| compound | space group | system | method | remark | result |
|---|---|---|---|---|---|
| NaCa2Si3O8(OH) | P-1 | Na vacancy, in the growth that favours it most | r²SCAN with HSE06 band edges | further charges may be stable | formation energy in the 0 charge state with the Fermi level at the valence band maximum 1.40 eV; formation energy in the -1 charge state with the Fermi level at the valence band maximum 3.31 eV |
| wurtzite AlN | #186 | defect pair of a substitutional B impurity at the Al site and a substitutional Sc impurity at the Al site (BAl–ScAl) | HSE | - | charge-state transition level (+1/0) referenced to the VBM 0.83 eV; charge-state transition level (+1/0) under the CBM 4.77 eV; charge-state transition level (0/-1) referenced to the VBM 5.52 eV; charge-state transition level (0/-1) under the CBM 0.07 eV |
| tetragonal AgInGeTe4 | #82 | Ge-on-In antisite defect (GeIn) | r²SCAN+rVV10 with HSE06 band edges | - | number of unpaired spins in charge state +1 0.00; number of unpaired spins in charge state 0 1; number of unpaired spins in charge state -1 0.00 |
| tetragonal K4ThMo4O16 | #88 | (101) face, outermost layer O (out of KO), subsurface K (out of KMo), Mo (out of KMo), 2 O, O, O, K (out of KO) and 2 O | r²SCAN | - | outward displacement of the outermost O atoms relative to the slab centre -0.12 Å |